monoclinic Nb3SnGe5 (#5), fixed V3SnGe5 cell; r2SCAN; density of states within about 0.2 eV of the Fermi level 0.370 states/eV per atom
rhombohedral BaIn2SnO6 (#148), fixed SrIn2SnO6 cell; HSE06; calculated smallest direct gap 4.264 eV
rhombohedral CrMo2C2 (#166), fixed VMo2C2 cell; r2SCAN; density of states within about 0.2 eV of the Fermi level 0.544 states/eV per atom; spin polarisation near the Fermi level -0.88 %; largest spin moment on one atom 2.072 μB
orthorhombic TiPtAu7 (#44); r2SCAN; lattice constant a 3.849 Å; lattice constant b 9.063 Å; lattice constant c 8.869 Å; density 17.41 g/cm³; mean distance to the nearest neighbour 2.756 Å